DFT results

N1 Si1 Zr3 (130) in Cmcm, no. 63 / r2SCAN (remark: on (130), with the saddle 0.62 eV below the gas) / r2SCAN H2O(g) dissociative chemisorption barrier 0.00 eV
yavapaiite-type SrGe(PO4)2 in C2/m, no. 12 / r2SCAN / mass density 3.97 g/cm3 / energy relative to competing phases -23 meV/atom / energy of cohesion 5.48 eV/atom
In1 La2 O2 in I4/mmm, no. 139 / r2SCAN+rVV10 / net magnetization 0.0 μB/atom
Cu1 Hf2 N1 in Cmcm, no. 63 / r2SCAN / mass density 12.55 g/cm3 / energy relative to competing phases 44 meV/atom / energy of cohesion 6.40 eV/atom / density of states at the Fermi level 0.35 per eV per atom
Cl6 Na1 U1 in C2/m, no. 12 / r2SCAN+rVV10 (remark: the magnetic order is undecided) / highest magnetic moment on any atom 1.09 μB / magnetization 0.05 T / energetic preference for ferromagnetism over the lowest-lying alternative ordering 0.0 meV per magnetic atom
BaAu5 in P6/mmm / r2SCAN / computed band-gap energy 0.0 eV [experimental value: band gap = 0 eV (a metal, no gap)]
Hf6 N5 in C2/m, no. 12 / r2SCAN+rVV10 / net magnetization 0.0 μB/atom
Cd1 Mg2 Te3 (110) in Cmc21, no. 36 / r2SCAN / ionization energy 6.0 eV
B4 Ta2 V1 (015) in Immm, no. 71 / r2SCAN / surface formation energy 2.9 J/m2
C4 Co1 Sc3 in Immm, no. 71 / r2SCAN+rVV10 / net magnetization 0.0 μB/atom
La3Al5O12 garnet / HSE06+D3 / computed Eg (direct) 5.23 eV / computed electronic band gap Eg with SOC included 5.22 eV / mass density 5.33 g/cm3 / energy relative to competing phases 101 meV/atom
Ba3 O9 Sc4 in R-3, no. 148 / an optimally tuned hybrid (PBE-based) / short-range HFX fraction αSR (tuned) 24.5 % / Wannier spread Ω of the orbital used for tuning 1.76 Å²
Al1 Cu1 P2 S6 in P21/c, no. 14 / r2SCAN, averaged at 300 K, over all directions / ⟨mh*⟩ 1.41 m_e
N2 Pt1 Sr2 (110) in I4/mmm, no. 139 / r2SCAN / surface formation energy 0.6 J/m2
cubic Laves phase SrRh2 / r2SCAN / incompressibility 118 GPa
1T-NiTe2 / r2SCAN+D4 / net magnetization 0.0 μB/atom
KYCdSe3 in Cmcm / HSE06+D3 / computed Eg (direct) 3.04 eV / computed electronic band gap Eg with SOC included 2.86 eV / mass density 4.92 g/cm3 / energy relative to competing phases 55 meV/atom
defect chalcopyrite CdAl2S4 / HSE06 / computed Eg (direct) 3.99 eV / computed electronic band gap Eg with SOC included 3.91 eV / mass density 3.05 g/cm3 / energy relative to competing phases -34 meV/atom [experimental value: band gap = 4.2 eV (tetragonal, approximate), density = 3 g/cm³]
Li1 Mg4 O16 P4 Sc1 in P-1, no. 2 / r2SCAN / cell volume per atom 13 Å^3/atom
olivine-type Ca2GeO4 / r2SCAN / energy of the self-trapped hole level above the valence band maximum 2.07 eV / EST (hole) 0.778 eV
Al1 O3 V1 (11-20) in R3c, no. 161 / r2SCAN / surface formation energy 1.8 J/m2
Ni1 Sc2 Si1 in Amm2, no. 38 / r2SCAN / cell volume per atom 17 Å^3/atom
C1 Co2 Si2 Y2 in C2/m, no. 12 / r2SCAN / highest magnetic moment on any atom 0.63 μB / magnetization 0.00 T / abs(P(EF)) 0.00 % / energetic preference for ferromagnetism over the lowest-lying alternative ordering -14 meV per magnetic atom
Cr2 Mg1 Se4 in Fd-3m, no. 227 / HSE06 / computed Eg (direct) 2.11 eV / computed electronic band gap Eg with SOC included 1.42 eV